Calculated properties

At the DFT (PBE) level, cadmium on the indium site (next to 3 As and 1 P) in In₂PAs (R3m) (under +3% of biaxial strain in the (0001) plane ({111} on the underlying cubic axes), 1 in 14) shows a substitution energy of 0.92 eV.